Simulation summary

dissociative electron capture by gaseous Ti(O)H2 to give Ti(O)H + H⁻ / r2SCAN-D4//ωB97X-D3(BJ) (remark: not checked against measurements) / thermochemical onset at 0 K: 2.07 eV
ion-pair production in the gas phase (e + POCl3 → PCl3⁺ + O⁻ + e) / PBE0-D3(BJ)//ωB97X-D3(BJ) (remark: not checked against measurements) / thermochemical onset at 0 K: 13.39 eV
ion-pair production in the gas phase (e + AlH(OH)2 → Al(OH)2⁺ + H⁻ + e) / r2SCAN-D4//ωB97X-D3(BJ) (remark: not checked against measurements; a structure keeps a stray imaginary mode) / thermochemical onset at 0 K: 10.19 eV
the gas-phase dissociative ionization e⁻ + PCl2(NCO) → PCl(NCO) + Cl⁺ + 2 e⁻ / CCSD(T)//ωB97X-D3(BJ) (remark: not checked against measurements) / thermochemical onset at 0 K: 16.15 eV